Computed values

| crystal | system | method | remark | electron affinity [eV] |
|---|---|---|---|---|
| Cd2AsI | 2D sheet | PBE+D3(BJ) | doubtful | 3.9 |
| Sn3CdO4 | 2D sheet, +2% in-plane uniaxial strain perpendicular to the shortest lattice vector, other dimensions fixed | PBEsol | doubtful | 2.7 |
| hafnium(IV) selenide | 2D sheet | PBEsol | - | 5.0 |
| SnSSe | 2D sheet | LDA | - | 5.6 |
| Sn2GeS6 | 2D sheet | PBE | - | 5.4 |
| CaH2O2 | 2D sheet | HSE06 | - | 1.0 |
| titanium(IV) sulfide | 2D sheet, using the TiSe2 cell parameters | PBEsol | - | 5.7 |
| CdTeMoO6 | 2D sheet | PBEsol | - | 4.8 |
| SnZrHfS6 | 2D sheet, +2.4% in-plane biaxial strain | r²SCAN | - | 6.0 |
| AgSbBr4 | 2D sheet | HSE06 | - | 4.4 |
| Re2Se3S | 2D sheet, +1.5% in-plane biaxial strain | PBEsol | doubtful | 4.1 |
| Bi3SbTe6 | sheet, +1% uniaxial strain along a shortest lattice vector | HSE06@PBE | - | 4.3 |
| gallium(II) selenide | 2D sheet, -0.8% in-plane biaxial strain | PBEsol | - | 3.6 |
| Al2SeS | 2D sheet | PBE+D3 | - | 4.0 |
| GaInSe2 | 2D sheet | r²SCAN+D3(BJ) | doubtful | 4.3 |
| gallium monosulfide | 2D sheet, +1.2% in-plane biaxial strain | r²SCAN+SOC | - | 3.7 |
| Hf2TeSeS2 | 2D sheet, +1.5% in-plane biaxial strain | HSE06@PBE | - | 4.5 |
| PtSnZr2Se8 | 2D sheet | PBE | - | 5.0 |
| Ti2Se3S3 | 2D sheet, using the Hf2Se3S3 cell parameters | PBE | doubtful | 5.0 |
| WMoS4 | sheet | HSE06@PBE | - | 3.7 |
| hafnium nitride iodide | 2D sheet | PBE | - | 4.1 |
| bismuth(III) telluride | 2D sheet, -1% in-plane biaxial strain | MS2 | - | 4.2 |
| In2SeS | 2D sheet | RPBE | doubtful | 4.2 |
| Zn2PBr | 2D sheet, uniaxially strained by -0.75% along a shortest lattice vector | r²SCAN+D3(BJ) | doubtful | 3.7 |
| Ga8Te2Se5S | sheet | HSE06@PBE | doubtful | 3.5 |
| GaIn3Te2Se2 | 2D sheet, +2% in-plane uniaxial strain perpendicular to the shortest lattice vector, other dimensions fixed | PBE+D3 | - | 4.3 |
| CdSnSSe | 2D sheet, +1.6% in-plane biaxial strain | HSE06 | doubtful | 3.4 |
| Ge2Se3S | 2D sheet, using the Sn2Se3S cell parameters | PBE | - | 6.1 |
| ZrHfSe4 | 2D sheet, uniaxially strained in-plane by -1.2%, normal to a shortest lattice vector | PBEsol | - | 5.2 |
| GeSb2Se4 | 2D sheet, uniaxially strained in-plane by -2%, normal to a shortest lattice vector | r²SCAN | doubtful | 4.6 |
| SnHfSe4 | 2D sheet | HSE06 | doubtful: the step to a band edge, which was taken from another method's bands, may not hold here | 6.1 |
| Ge2PBr | 2D sheet, +2% in-plane biaxial strain | HSEsol | - | 4.3 |